DFT results

Calculations on the complex formed by a Si-on-Ga substitution and a missing Ga atom in hexagonal gallium nitride (charge -1, C1 symmetry, local vibrational mode: the 3rd highest of 6 found about its light atoms, mainly a stretch of N-Si) with HSE06 at r2SCAN's lattice (remark: the defect has a further local mode, which wasn't calculated; may lie within the host's longitudinal optical band) yield a harmonic vibrational frequency of 761 cm^-1.
With rev-vdW-DF2, we obtain for the band of the Si-O stretch of OH bonded to Ga and Si (mixed with the Si-O stretch of OH bonded to Hf and Si; one mode per cell) at the reacting site after the step Ga-O-H* + HfCl4 → Ga-O-HfCl3* + HCl (earlier: GaMe3 binds at O-H and loses Me as CH4, then H2O replaces the grafted group's Me with OH, releasing CH4 (twice)) on α-cristobalite SiO2(101) with a single-silanol density of 4.9 nm⁻² (cell covering 1.6 square nanometres) (remark: such values missed their lab check in r2SCAN+rVV10; the product may have lower forms) a harmonic frequency of 789 cm^-1.
Calculations on the band of the Si-N stretch of NH2 bonded to Si (mixed with the motion of the slab's own bonds; the higher in wavenumber of 2 such; 2 modes per cell) at the reacting site after the step Ru(chd)(CO)3 → Ru(chd)(CO)2* + CO (chd = 1,3-cyclohexadiene) on β-Si3N4(0001) covered with NH2 (6.0 nm⁻²) and NH (6.0 nm⁻²) (cell covering 1.5 square nanometres) with PBEsol (remark: such values missed their lab check in r2SCAN+rVV10; the product may have lower forms) yield an intensity-weighted harmonic frequency ΣI_iω_i/ΣI_i of 854 cm^-1.
With rev-vdW-DF2, we obtain for the band of the antisymmetric deformation of CH3 bonded to C (4 modes per cell) at the reacting site after the step O-H* + GaEt3 → O-GaEt2* + C2H6 on hydroxylated m-HfO2(-111) (2.3 terminal OH and 2.3 μ-OH per nm²) (cell covering 1.3 square nanometres) (remark: such values missed their lab check in r2SCAN+rVV10; the product may have lower forms) an intensity-weighted harmonic frequency ΣI_iω_i/ΣI_i of 1438 cm^-1.
Calculations on the complex formed by a Ti-on-Hf substitution and interstitial H in ordered Hf0.5Zr0.5O2 (Pc) (polar orthorhombic phase, Hf and Zr in alternate (001) planes, charge -3, C1 symmetry, local vibrational mode: the highest of 3) with RPBE at r2SCAN's lattice yield a harmonic vibrational frequency of 1534 cm^-1.
Calculations on the band of the Ge-Cl stretch of Cl bonded to Ge (one mode per cell) at the reacting site before the step Cl* + H* → HCl(g) (at two neighbouring top atoms (Ge-Cl and Ge-H)) on Si(111) surface with all other sites capped by H (cell covering 1.2 square nanometres) with rev-vdW-DF2 yield a harmonic frequency of 358 cm^-1.
Calculations on the band of the rock of CH3 bonded to C (mixed with the symmetric N-C stretch of CH bonded to two C and N; the 4th highest in wavenumber of 5 such; one mode per cell) at the reacting site after the step SiH3(NiPr2) → SiH3* + NiPr2* on bare Ru(0001) (1.0 nm² cell) with r2SCAN+rVV10 (remark: such values missed their lab check in r2SCAN+rVV10; the product may have lower forms) yield a harmonic frequency of 663 cm^-1 and a ν̃_harm with H replaced by ²H of 551 cm^-1.
Calculations on the complex formed by a Na-on-Zn substitution and a S-on-O substitution in wurtzite zinc oxide (P6_3mc) (charge +1, C1 symmetry, further mode above the host's phonon bands: the 2nd highest of 3, largest on an O with 3 Zn and 1 Na as neighbours) with r2SCAN yield a harmonic vibrational frequency of 611 cm^-1.
With r2SCAN+rVV10, we obtain for the band of the Ga-O stretch of O bonded to Ga and Zn (mixed with the motion of the slab's own bonds; Zn-O stretch of O bonded to Ga and Zn; one mode per cell) at the reacting site after the step O-H* + O-ZnEt* → (O)2Zn* + C2H6 (earlier: ZnEt2 binds at O-H and loses Et as C2H6) on amorphous InGaZnO4 surface with 6.9 OH groups per nm² (cell covering 1.2 square nanometres) (remark: such values missed their lab check in r2SCAN+rVV10; one small patch, and a learned potential made the glass; the product may have lower forms) a harmonic frequency of 628 cm^-1 and a ν̃_harm with H replaced by ²H of 625 cm^-1.
Calculations on the band of the Mo-F stretch of F bonded to Mo and W (mixed with the W-F stretch of F bonded to Mo and W; 2 modes per cell) at the reacting site after the step MoF6 → MoF5* + F* on W(110) with no preadsorbed species (cell covering 1.1 square nanometres) with r2SCAN+rVV10 (remark: such values missed their lab check in r2SCAN+rVV10; the product may have lower forms) yield an intensity-weighted harmonic frequency ΣI_iω_i/ΣI_i of 473 cm^-1.
Calculations on the complex formed by a N-on-O substitution and interstitial H in rutile germanium dioxide (P4_2/mnm) (charge +1, Cs symmetry, local vibrational mode: the 2nd highest of 3, a bend or wag of H across its bond to O) with RPBE at r2SCAN's lattice yield a harmonic vibrational frequency of 1261 cm^-1.
With r2SCAN+rVV10, we obtain for the band of the rock of CH3 bonded to C (mixed with the bend of CH bonded to two C and Ir; 3 modes per cell) at the reacting site after the step Pt(MeCp)Me3 → Pt(MeCp)Me2* + Me* on Ir(111) with no preadsorbed species (cell covering 1.0 square nanometres) (remark: such values missed their lab check in r2SCAN+rVV10; other bonds also changed, which the equation doesn't show; the product may have lower forms) an intensity-weighted harmonic frequency ΣI_iω_i/ΣI_i of 1002 cm^-1 and a ν̃_harm with H replaced by ²H of 813 cm^-1.
Calculations on interstitial N in wurtzite AlN (P63mc) (charge +3, Cs symmetry, local vibrational mode: the only one, mainly a stretch of N-N) with HSE06 at r2SCAN's lattice yield a harmonic vibrational frequency of 2323 cm^-1.
With r2SCAN, we obtain for the complex formed by a missing B atom and interstitial H in c-boron arsenide (charge -2, nearly C3v symmetry, local vibrational mode: the only one, mainly a stretch of As-H) (remark: the structure may be metastable in r2SCAN; may depend on the cell's size and k-points) a harmonic vibrational frequency of 2019 cm^-1 and a wavenumber ν̃ in the harmonic approximation for ²H on the defect's H site of 1438 cm^-1.
With RPBE, we obtain for the complex formed by a C-on-S substitution and a C-on-S substitution in 2H-molybdenum disulfide (2H polytype, at the measured lattice, charge -2, D3h symmetry, local vibrational mode: the 3rd highest of 4, shared by the defect's C and C, 2-fold degenerate) a harmonic vibrational frequency of 675 cm^-1.
With r2SCAN+rVV10, we obtain for the band of the rock of CH3 bonded to N (the 2nd highest in wavenumber of 3 such; 4 modes per cell) at the reacting site after the step Hf(NMe2)4 → Hf(NMe2)3* + NMe2* on bare Al(111) (1.1 nm² cell) (remark: such values missed their lab check in r2SCAN+rVV10; the product may have lower forms) an intensity-weighted harmonic frequency ΣI_iω_i/ΣI_i of 1142 cm^-1 and a ν̃_harm with H replaced by ²H of 919 cm^-1.